compound & space group & system & theory & remark & result \\
\hline
TiMo2N3 & P-6m2 & - & DFT (PBE) & - & density of states within about 0.4 eV of the Fermi energy 0.464 states/eV per atom; E − E(P3̄m1 ordering) 17.19 meV atom⁻¹ \\
ZrCo₆Ge₃Si₃ & P6̄m2, #187 & +2% (0001) biaxial strain, out-of-plane dimension fixed & DFT (PBEsol) & doubtful: the average over energy may be far from the value at the Fermi level itself, and can even change the other way & density of states within about 0.4 eV of the Fermi energy 0.713 states/eV per atom \\
Sr3HfMn2O9 & P4mm & -0.75% biaxial strain in the (001) plane & DFT (r2SCAN) & - & density of states within about 0.4 eV of the Fermi energy 0.276 states/eV per atom; max. atomic spin moment ms 2.766 μ_B; energy relative to the unstrained structure 1.681 meV atom⁻¹; mean in-plane stress σ∥ (positive = tensile) -2.652 GPa \\
NiCu7In4 & P-3m1 & at 16 GPa & revTPSS & - & density of states within about 0.4 eV of the Fermi energy 0.243 states/eV per atom \\
Hf2Zr2Ti3N7 & R3m & - & DFT (PBEsol) & - & density of states within about 0.4 eV of the Fermi energy 0.339 states/eV per atom \\
WMo7N8 & P3m1 & - & AM05 & - & density of states within about 0.4 eV of the Fermi energy 0.405 states/eV per atom \\
TaNb₂W₃C₅ & Cm, #8 & biaxially strained by +2% in the (010) plane & DFT (PBE) & - & density of states within about 0.4 eV of the Fermi energy 0.409 states/eV per atom \\
RuCoAl₂ & P4/mmm, #123 & 33% unlike-species pairs, P4/mmm ordering & rSCAN & - & density of states within about 0.4 eV of the Fermi energy 0.492 states/eV per atom \\